Calculated properties

r2SCAN on r2SCAN+rVV10 geometries run on bare (0001) β-Si3N4, surface Si atom (bonded to 3 N, and to O of the adsorbate; 0.3 Å below the adsorbate-free surface's top heavy atom; Si-N 1.62 to 1.78 Å, Si-adsorbate O 1.69 Å; one of 2 alike) beside reacted dicobalt hexacarbonyl tert-butylacetylene (split into C12H9Co2O6 (on N and Si) and H (on N)), surface coverage 0.67 nm⁻² (remark: the surface is metastable, as it has a lower form; other products may be lower) finished: Bader charge of Si (ground state) = 3.09 e, Bader charge of Si (with the core hole, counting its charge) = 3.10 e, range of the initial-state Si 2p3/2 shifts over the like atoms (highest less lowest) = 0.22 eV